Crystal & Symmetry & Case & Functional & Result \\
\hline
palmierite-type Sr$_{3}$V$_{2}$O$_{8}$ & - & holes in the valence band & r2SCAN + SOC & highest power factor over relaxation time (300 K) 29 ×10¹⁰ W/(m K² s); highest power factor over relaxation time (600 K) 39 ×10¹⁰ W/(m K² s); highest power factor over relaxation time (900 K) 38 ×10¹⁰ W/(m K² s) \\
GeSeS & Pmm2 & at 600 K & r2SCAN+rVV10 & lattice thermal conductivity 7.8 W/(m K); isotopically pure lattice thermal conductivity 7.9 W/(m K); lattice thermal conductivity in 100 nm grains 6.1 W/(m K); lattice thermal diffusivity 4.7 mm²/s; isochoric heat capacity 1.66 MJ/(m³ K); heat capacity weighted anharmonic linewidth percent of frequency 2.2 \\
CuRhSiS$_{4}$ & Imma & at 300 K & r²SCAN & lattice thermal conductivity within one 100 nm grain (a) 6.8 W/(m K); lattice thermal conductivity within one 100 nm grain (b) 6.3 W/(m K); lattice thermal conductivity within one 100 nm grain (c) 6.0 W/(m K) \\
SrCa$_{2}$V$_{2}$O$_{8}$ & R$\bar{3}$ & at 300 K & r²SCAN & median free path (heat carriers) 2.4 nm; median speed (heat carriers) 2.6 km/s; median lifetime (heat carriers) 1.0 ps \\